SnGeSi (#156), +2% (0001) biaxial strain | DFT (PBEsol) | minimum optical phonon frequency ω_min at the Γ point (imaginary modes negative): 43.51 cm⁻¹
V-Zn compound V5Zn (#65) | DFT (r2SCAN) | lattice parameter a: 4.320 Å | lattice parameter b: 12.13 Å | c-axis lattice parameter: 3.049 Å | crystal density: 6.654 g cm⁻³ | average nearest-neighbour interatomic distance: 2.498 Å | mean nearest-neighbour (NN) distance of vanadium for a coordination number of 8: 2.580 Å
HgZn4Se2Te3 (R3m), +2.4% uniaxial strain along [11-20], other dimensions held | DFT (PBEsol) | E_strained − E_unstrained: 3.726 meV/atom | uniaxial stress (+ tensile, − compressive): 1.849 GPa
bcc W, [110] axis strained uniaxially by +1.5% | DFT (r2SCAN) | crystal density: 19.08 g cm⁻³ | average nearest-neighbour interatomic distance: 2.732 Å | minimum first-shell coordination distance d_min of W: 2.732 Å | maximum distance from W to its first-shell neighbors: 2.768 Å | mean ε_trans: -0.444 % [measured: unstrained W (cubic, Im-3m): density = 19.3 g/cm³]